{"compound": "Y4RhGa3", "space_group": "Pmm2", "method": "DFT (r2SCAN)", "shear modulus [GPa]": 28, "Young's modulus [GPa]": 75}
{"compound": "monoclinic Bi2Rh", "space_group": "P21/c, No. 14", "method": "r2SCAN+rVV10", "shear modulus [GPa]": 46, "Young's modulus [GPa]": 119}